{"formula": "Ga,Nb co-doped antipolar orthorhombic Pbca ZrO2 with 3.12% Ga and 3.12% Nb on the cation sites", "case": "fully relaxed, single Zr30GaNbO64 SQS", "xc": "HSE06 on r2SCAN+rVV10 geometries", "remark": "not checked against measurements", "energy relative to the polar o-phase (Pca2_1) [meV per formula unit]": -0.1}
{"formula": "layered hexagonal phase of GaN containing zinc at 33.3% and niobium at 16.7% of the cation sites, constrained to stay flat", "case": "fully relaxed, single Ga24Zn16Nb8N48 SQS", "xc": "r2SCAN+rVV10", "average AIM (Bader) charge of Ga [e]": 1.69, "average AIM (Bader) charge of Nb [e]": 2.39, "average AIM (Bader) charge of Zn [e]": 1.13, "average AIM (Bader) charge of N [e]": -1.62}
{"formula": "isolated Be⁰–Sb⁰ atom pair", "case": "lowest electronic state found, head-on collision, vs. center-of-mass energy", "xc": "scalar-relativistic CCSD(T)", "remark": "not checked against measurements", "distance of closest approach r_0 at E = 1 eV [angstrom]": 1.796, "distance of closest approach r_0 at E = 3 eV [angstrom]": 1.646, "distance of closest approach r_0 at E = 10 eV [angstrom]": 1.400, "distance of closest approach r_0 at E = 30 eV [angstrom]": 1.103, "distance of closest approach r_0 at E = 100 eV [angstrom]": 0.810, "distance of closest approach r_0 at E = 300 eV [angstrom]": 0.587}
{"formula": "rutile polymorph of TiO2", "case": "film orientation: (111), biaxial strain: +0.5%, space group: C2/c, axes: ideal rutile cell with a ≤ b", "xc": "r2SCAN+rVV10", "remark": "this method missed its lab check; its symmetry isn't settled; r2SCAN+rVV10 missed a lab check of how strain shifts anatase's soft mode; undoped rutile TiO2 comes out much too soft", "soft-mode wavenumber along a [1/cm]": 93, "soft-mode frequency ω_s in the b direction [1/cm]": 93, "soft-mode frequency along the c axis [1/cm]": 93, "ratio of the soft-mode dielectric strength to the ionic permittivity along a": 0.19, "relative weight of the soft mode in the phonon part of the permittivity (E ∥ b)": 0.19, "relative contribution of the soft mode to the lattice dielectric constant along c": 0.75}